Computed values

## V (110) on top of SnTe (110)
r2SCAN+rVV10 results
shortest interatomic distance across the interface: 2.62 Å
interface dipole: 0.563 eV

## CuAlSe$_2$ (101) on top of CuScO$_2$ (11$\bar{2}$2)
r2SCAN+rVV10 results
work of interfacial separation: 1.74 J/m²
shortest interatomic distance across the interface: 1.75 Å
interface dipole: 1.37 eV

## ThCuSn (P63/mmc)
r2SCAN+rVV10 results
elastic shear modulus: 44 GPa
Young's modulus (Y): 116 GPa

## InN (0001)A on top of CaMg$_2$N$_2$ (0001)
r2SCAN+rVV10 results
work of interfacial separation: 2.31 J/m²
shortest interatomic distance across the interface: 2.12 Å